DFT results

Formula	System	Method	Remark	Hirshfeld-partitioned spin magnetization on Cr [μB]	Total magnetization [μB]
Cr single atom + V_S(top) + V_S(bottom), nearest pair, in free-standing 1T-ZrS2 monolayer	TS for passing through the sheet	r²SCAN+rVV10	the spin state depends on the k-mesh	3.78	4